Simulation summary

aluminum substituted for molybdenum in a stack of amorphous Al2O3 sandwiched between Mo(110) electrodes with 6.2 extra oxygen atoms per square nanometer, 1.0 Å from the outermost atomic plane of the electrode at interface 1, coordinated by 6 Mo and 3 O, 8.9×10¹³ cm⁻² by LAK (remark: one site in one model; not checked against measurements) -> formation energy at the electrode's Fermi level (against fcc Al and bcc Mo) -0.84 eV